First-principles data

r2SCAN gives Ga2HgPt6Mg3 [I4/mmm] a D_calc of 14.17 g/cc, a ΔE vs. competing phases of 40 meV/atom, a cohesive energy of 4.49 eV/atom and a DOS(E_F) of 0.21 per eV per atom.
r2SCAN predicts that V3Ga2Sr3O12 [Ia-3d] has a D_calc of 4.88 g/cc, a ΔE vs. competing phases of 93 meV/atom and a cohesive energy of 5.67 eV/atom.